* Cs$_3$Ag$_2$Br$_6$ [I4/mmm]: r2SCAN+rVV10 Ag–Br nearest-neighbor distance 2.68 angstrom, Cs–Br nearest-neighbor distance 3.57 angstrom
* KGeBrF2 [P21/m]: r2SCAN+rVV10 shifted to the HSE06 gap refractive index at 589 nm approximately along c* 1.63, n$_b$(589 nm) 1.70, RI at 589 nm (vibration direction 4° from a) 2.05
* Pd$_6$AgGa [P4/mmm]: r²SCAN electronic density of states at the Fermi level N(E$_F$) 0.91 per eV per atom
* Ca$_2$IrGa$_{12}$ [P4/mmm]: r²SCAN bare plasma frequency ω$_{pl}$ 4.87 eV, root mean square (RMS) electron velocity on the Fermi surface 7.59 ×10⁵ m/s, ρλ 17.6 ×10⁻¹⁶ Ω m², ħω_p,min 2.47 eV, ω$_p$,max 5.70 eV, ρλ along the most favorable axis 13.4 ×10⁻¹⁶ Ω m²
* Y$_5$Pt$_2$ [C2/c]: r²SCAN worst-axis ρ$_{0λ}$ 29.4 ×10⁻¹⁶ Ω m²
* NaPbBi [Cmc21]: r2SCAN+rVV10 mean imaginary dielectric constant ε₂ due to interband transitions at wavelengths of 800 to 2500 nm 13
* Nb$_6$FeCo [Pm$\bar{3}$]: r²SCAN electric field gradient V$_{zz}$ at Nb 14.1 ×10²¹ V/m², η of the EFG at Nb 0.09, magnitude of C$_Q$(Nb) 109 MHz, Nb NQR frequency ν$_{NQR}$ (highest line) 18.2 MHz, electric field gradient V$_{zz}$ at Co 0.00 ×10²¹ V/m², electric field gradient V$_{zz}$ at Fe 0.00 ×10²¹ V/m²
* TlFe$_3$(CO$_3$)$_4$ [C2]: r2SCAN+U shifted to the HSE06 gap theoretical absorption onset energy minus bandgap 0.01 eV, lowest photon energy with direct absorption coefficient α$_{dir}$ ≥ 10 μm⁻¹ 3.23 eV, α$_{direct}$ at λ = 589 nm 6.0 per μm, limiting efficiency of a 0.5-micrometre-thick solar cell based on the direct absorption spectrum 18.1 %
* K$_3$Zn$_2$PdF$_9$ [P$\bar{3}$m1]: r²SCAN maximum local spin magnetic moment μ$_{spin}$ within a sphere 1.39 μB
* La$_3$Pt$_4$Ge$_6$ [P2$_1$/m]: r²SCAN ΔE$_f$ -1.02 eV/atom
* Nb$_8$V [I4/mmm]: r²SCAN avg. Bader charge (Nb) -0.02 e, avg. Bader charge (V) 0.19 e
* SrAgW$_2$O$_8$ [P$\bar{1}$]: r²SCAN energy above hull (E$_{hull}$) 41 meV per atom, cohesive energy (E$_{coh}$) 5.82 eV/atom, ρ 6.84 g cm⁻³, energy of formation including the spin-orbit interaction -2.197 eV/atom
* PuHfCl$_6$ [C2/m]: r2SCAN+rVV10 avg. Bader charge (Pu) 1.80 e, avg. Bader charge (Hf) 2.35 e, avg. Bader charge (Cl) -0.69 e
* TiV5Pt2 [P-4m2]: r²SCAN ΔE$_f$ -0.53 eV/atom
* Gd3Pd2 [P21/c]: r²SCAN elastic constant C$_{11}$ 85.8 GPa, elastic constant C$_{12}$ 59.8 GPa, elastic constant C$_{13}$ 61.9 GPa, elastic constant C$_{22}$ 85.2 GPa, elastic constant C$_{23}$ 71.0 GPa, elastic constant C$_{33}$ 101 GPa
* Nb$_2$W [Fmmm]: r²SCAN Nb 4d contribution to N(E$_F$) in states per eV per Nb atom 0.90, W 5d contribution to N(E$_F$) in states per eV per W atom 0.63